PBEsol+DMFT at 600 K with a fixed double counting, paramagnetic run on LuMgCo2 intermetallic in Pmma, double counting: fixed, bands: pbesol, kelvin: 600 finished: band gap of the paramagnetic state from DMFT = 0.0 eV, DMFT mass enhancement 1/Z = 2.13, DMFT-calculated electronic heat capacity coefficient per f.u. = 56.8 mJ/(mol K²), largest PM-state long-lived site magnetic moment along one axis calculated with DMFT = 0.78 Bohr magnetons, maximum instantaneous local moment along a single axis (DMFT) = 1.57 Bohr magnetons
r2SCAN+rVV10 run on La2Yb2Te5 (lanthanum ytterbium telluride) in P-4m2 finished: mass density = 6.93 g/cm³, energy relative to competing phases = 37 meV atom⁻¹, cohesive energy = 4.66 eV atom⁻¹, D(EF) = 0.71 per eV per atom
r²SCAN run on Mn3CrO6 in Ia-3 finished: magnetic moment per atom = 0.00 μB/atom
HSE06+D3 run on SnIr2O7 in P21/c finished: calculated minimum vertical gap between the valence and conduction bands = 1.22 eV, mass density = 9.07 g/cm³
r²SCAN run on GaSi3N5 in P2_1 finished: calculated minimum vertical gap between the valence and conduction bands = 3.72 eV
r²SCAN run on Mn2RuSn intermetallic in Pmmn finished: bulk modulus B = 128 GPa
r2SCAN+rVV10 run on MoMnSb2 in P3m1 finished: volume = 22.6 Å3/atom
r²SCAN run on Ca2Cu2Te3 (calcium copper telluride) in C2/m finished: formation energy from the elements = -1.09 eV atom⁻¹